Simulation summary

Calculations on an O atom (bonded to 2 Ga and 2 Zn; 3.87 Å from the defect) at an O vacancy (charge +2; the missing O was bonded to 1 Ga and 3 Zn; nearest metals Zn at 1.8 Å, Ga at 2.0 Å, Zn at 2.8 Å, Zn at 2.8 Å and In at 3.5 Å) in amorphous InGaZnO4 of low density (5.24 g/cm³) with r²SCAN (remark: not checked against measurements; a learned potential made the glass; includes a lasting rearrangement of the glass; without the cell's charged background, about 0.2 eV higher per unit of positive charge; with the core hole its sign may differ) yield an O 1s XPS binding energy shift (initial-state approximation) referenced to the mean of all O sites in the defect-free film of 0.70 eV and an O 1s binding energy shift without final-state effects, relative to the same atom in the absence of the defect of 0.23 eV. Calculations on an O atom (bonded to 3 In and 1 Zn; 3.96 Å from the defect) at an O vacancy holding two H (charge +2; as one H on metal and a hydroxyl; the missing O was bonded to 2 In, 1 Ga and 1 Zn; nearest metals In at 1.6 Å, Ga at 2.4 Å, In at 2.5 Å, Zn at 2.8 Å and In at 3.7 Å) in amorphous mixed oxide of indium, gallium and zinc in the atomic proportions 4:1:1 with r²SCAN (remark: not checked against measurements; a learned potential made the glass; without the cell's charged background, about 0.2 eV higher per unit of positive charge; with the core hole its sign may differ) yield an O 1s XPS binding energy shift (initial-state approximation) referenced to the mean of all O sites in the defect-free film of 0.20 eV and an O 1s binding energy shift without final-state effects, relative to the same atom in the absence of the defect of 0.24 eV. Calculations on an O atom (bonded to 1 In, 1 Ga and 1 Zn; 2.67 Å from the defect) at interstitial H (charge -1; as H on metal; nearest metals In at 1.8 Å, In at 2.1 Å, Zn at 2.5 Å, Ga at 2.5 Å and Zn at 3.2 Å) in amorphous mixed oxide of indium, gallium and zinc in the atomic proportions 4:2:3 with r²SCAN (remark: not checked against measurements; a learned potential made the glass; usually not the lowest form at this charge; without the cell's charged background, about 0.2 eV higher per unit of positive charge; with the core hole its sign may differ) yield an O 1s XPS binding energy shift (initial-state approximation) referenced to the mean of all O sites in the defect-free film of -0.15 eV and an O 1s binding energy shift without final-state effects, relative to the same atom in the absence of the defect of -0.30 eV. Calculations on an O atom (bonded to 2 Ga; 3.18 Å from the defect) at an O vacancy holding two H (charge 0; as two H on metals; the missing O was bonded to 3 Ga; nearest metals Ga at 1.6 Å, Ga at 2.0 Å, Ga at 2.1 Å, Ga at 3.5 Å and Ga at 3.5 Å) in amorphous Ga-Zn mixed oxide with a molar Ga-to-Zn ratio of 5:1 with r²SCAN (remark: not checked against measurements; a learned potential made the glass; with the core hole its sign may differ) yield an O 1s XPS binding energy shift (initial-state approximation) referenced to the mean of all O sites in the defect-free film of -0.85 eV and an O 1s binding energy shift without final-state effects, relative to the same atom in the absence of the defect of 0.06 eV.